crystal & functional & remark & ΔE of reaction with adsorbates at infinite separation [eV] \\
\hline
reaction SiICH$_{3}$* → CH$_{3}$* + SiI* on Si/Ti-terminated C54-TiSi$_{2}$(131) (axes a < b < c) & r2SCAN+rVV10//rev-vdW-DF2 & not checked against measurements & -0.40 \\